Computed values

- W2TeS3 (space group R3m): r2SCAN+rVV10 volume 20.1 Å³/atom